DFT results

Rb$_2$GeS$_3$ [C2/m, No. 12] by PBEsol0 → calculated largest energy gap near the Fermi level 4.011 eV, calculated electronic gap between occupied and empty levels 4.011 eV
BaSr3F4Cl4 [I4mm] by DFT (PBE) → static ε$_r$ 10.5
(1 1 0)-oriented cristobalite-like GeSe$_2$ surface [I$\bar{4}$2d, No. 122], film thickness 12.2 Å by DFT (PBEsol) → specific surface energy 0.52 J m-2
RuSbAs [Pmn2$_1$, No. 31], ε$_{biaxial}$ = -1%, strain plane (010) in the ordered-cell basis by DFT (PBE) → a 3.092 angstrom, unit-cell edge length b 6.528 angstrom, cell parameter along the c axis 5.693 angstrom
(0001)-oriented LiHg$_3$ surface [P6$_3$/mmc, No. 194], film thickness 9.6 Å by r2SCAN meta-GGA → specific surface energy 0.46 J m-2
TaW$_3$Ag [Cm, No. 8] by DFT (PBE) → calculated E$_{gap}$ 0.00 eV
Na$_2$FeCdAs$_2$ [P$\bar{4}$m2, No. 115] by SevenNet-0 (machine-learned potential) → bulk modulus B$_0$ 24 GPa
InGaSb2 [P3m1], (11-20) surface, 4.5 Å film by DFT (PBE) → E$_{vac}$ − E$_{CBM}$ 3.74 eV